| Compound | Symmetry | Case | Method | Substitutional energy [eV] |
|---|---|---|---|---|
| trigonal C6Nb2Si3W | P3m1, #156 | substitutional germanium on the carbon site (site 1 of 6), 1 in 24 | vdW-DF2 | 3.30 |